Calculated properties

| Compound | Case | Method | Remark | Result |
|---|---|---|---|---|
| gaseous SnCl3(NHtBu) | name: (tert-butylamido)trichlorotin | PBE0-D3(BJ)//ωB97X-D3(BJ) | not checked against measurements | vertical IP 9.17 eV; vertical EA 0.61 eV; adiabatic electron affinity 1.95 eV; anion vertical detachment energy 3.28 eV |
| neutral Sn–O bond hydrolysis in Sn(OH)3–OSn(OH)3 (SnO2 cluster model) in water | 2 further explicit waters, in pure water, hydrolysis | LC-ωPBE-D3(BJ)/SMD//B3LYP-D4 | this method missed its lab check; the change with temperature is unreliable; rough, as its top isn't a saddle; the metal has fewer neighbors than in many solids, so may react far more easily than its film; the metal may hold too few waters; ωB97M-V's barriers on metals are below measured ones; forms with a further bridge, which can be much lower, were left out | decadic logarithm of the Eyring–Polanyi rate per bond in s⁻¹ at 80 °C in neat water 6.7; decadic logarithm of the Eyring–Polanyi rate per bond in s⁻¹ at 160 °C in neat water 7.8 |